DFT results

We ran GGA-PBEsol on Rb2GeCl5Br (I4mm) and found that its elastic constant C44 is 9.15 GPa, its Poisson's ratio (Hill average) is 0.267, its longitudinal speed of sound in a polycrystal is 2.612 km/s, its transverse speed of sound in a polycrystal is 1.474 km/s and its elastic Debye temperature is 161.0 K.